DFT results

r²SCAN+rVV10 run on β-Si₃N₄(0001) surface terminated with 6.0 NH₂ and 6.0 NH per nm², band of the C-H stretch of CH bonded to two C and Ru (5 modes per cell) at the reacting site after the step N-H* + RuCp2 → N-Ru(C5H5)* + CpH, slab model with a cell area of 1.5 nm² (remark: such values missed their lab check in r2SCAN+rVV10; the product may have lower forms) finished: harmonic wavenumber (intensity-weighted mean) = 3203 cm-1, anharmonic wavenumber (Morse estimate) = 3075 cm-1, harmonic wavenumber with D in place of H = 2373 cm-1
PBEsol run on pristine Mo(110), band of the C-H stretch of CH2 bonded to C and two Mo (the higher in wavenumber of 2 such; one mode per cell) at the reacting site after the step Et* → CH2=CH2* + H* (earlier: Et is adsorbed alone), slab model with a cell area of 1.1 nm² (remark: such values missed their lab check in r2SCAN+rVV10; the product may have lower forms) finished: harmonic wavenumber = 3018 cm-1
rev-vdW-DF2 run on SiO₂(101) (α-cristobalite, 4.9 single silanols/nm²), band of the rock of CH3 bonded to Si (mixed with the antisymmetric Si-C stretch of CH3 bonded to Si; the 2nd highest in wavenumber of 3 such; 2 modes per cell) at the reacting site before the step O-SiMe3* + AlCl3 → O-AlCl2* + SiMe3Cl (earlier: SiMe3(NMe2) binds at O-H and loses NMe2 as HNMe2), slab model with a cell area of 1.6 nm² (remark: such values missed their lab check in r2SCAN+rVV10) finished: harmonic wavenumber (intensity-weighted mean) = 748 cm-1
PBEsol run on Si(100)-(2×1):H,NH₂ (one of each per dimer, NH₂ at the same end of every dimer in a row), band of the symmetric C-H stretch of CH3 bonded to N (3 modes per cell) at the reacting site after the step N-H* + Hf(NEtMe)4 → N-Hf(NEtMe)3* + HNEtMe, slab model with a cell area of 1.2 nm² (remark: the product may have lower forms) finished: harmonic wavenumber (intensity-weighted mean) = 2851 cm-1
PBEsol run on a-InGaZnO₄ surface at a coverage of 6.9 OH/nm², band of the O-H stretch of weakly hydrogen-bonded OH bonded to Ga (one mode per cell) at the reacting site before the step O-H* + O-ZnEt* → (O)2Zn* + C2H6 (earlier: ZnEt2 binds at O-H and loses Et as C2H6), slab model with a cell area of 1.2 nm² (remark: such values missed their lab check in r2SCAN+rVV10; one small patch, and a learned potential made the glass) finished: harmonic wavenumber = 3466 cm-1
HSE06 at r²SCAN's lattice run on B1 MgO, Mg-site B complexed with a Mg monovacancy (BMg–VMg), charge -1, Cs symmetry, local vibrational mode: the highest of 4 (remark: its lab check passed, but had no case like this) finished: harmonic wavenumber = 1274 cm-1
r2SCAN run on HfZrO4 (Pc), C on O's site next to Ti on Hf's site, polar orthorhombic phase, Hf and Zr in alternate (001) planes, charge -2, at a 4-fold site of O, C1 symmetry, local vibrational mode: the only one, mainly a stretch of Ti-C (remark: its lab check passed, but had no case like this) finished: harmonic wavenumber = 874 cm-1, harmonic wavenumber (¹³C in place of ¹²C at the defect's C) = 848 cm-1, harmonic wavenumber (⁴⁶Ti in place of ⁴⁸Ti at a Ti 1.88 Å from the defect's C) = 876 cm-1
PBEsol run on bare Ru(0001), band of the C-O stretch of CO bonded to W (the lower in wavenumber of 2 such; 2 modes per cell) at the reacting site after the step W(CO)6 → W(CO)5* + CO*, 1.0 nm² cell (remark: such values missed their lab check in r2SCAN+rVV10; the product may have lower forms) finished: harmonic wavenumber (intensity-weighted mean) = 2018 cm-1
PBEsol at r²SCAN's lattice run on beta-Ga2O3 (C2/m), Be on Ga's site next to a vacancy of O, charge +1, at a 4-fold site of Ga and a 3-fold site of O, Cs symmetry, local vibrational mode: the highest of 2 (remark: its lab check passed, but had no case like this) finished: harmonic wavenumber = 929 cm-1
PBEsol at r²SCAN's lattice run on wurtzite GaN (P6₃mc, #186), Ga-site Mn complexed with Be in an interstitial position (Mn_Ga–Beᵢ), charge +2, Cs symmetry, local vibrational mode: the 3rd highest of 7, mostly of atoms other than the defect's Be, in a phonon gap (remark: its lab check passed, but had no case like this) finished: harmonic wavenumber = 495 cm-1
r2SCAN run on zincblende Si₀.₅Ge₀.₅, Si-site B complexed with Si-site Sb (BSi–SbSi), an ordered alloy, charge 0, Cs symmetry, local vibrational mode: the 2nd highest of 3 finished: harmonic wavenumber = 546 cm-1, harmonic wavenumber (64-site cell, one k-point) = 560 cm-1, harmonic wavenumber (¹⁰B in place of ¹¹B at the defect's B) = 571 cm-1
PBEsol at r²SCAN's lattice run on bixbyite In2O3 (Ia-3), Mg on In's site next to Si on In's site, charge 0, C1 symmetry, local vibrational mode: the 2nd highest of 6 found about its light atoms, mainly a stretch of O-Si (remark: its lab check passed, but had no case like this; the structure may be metastable in r2SCAN; further local modes may be missing) finished: harmonic wavenumber = 721 cm-1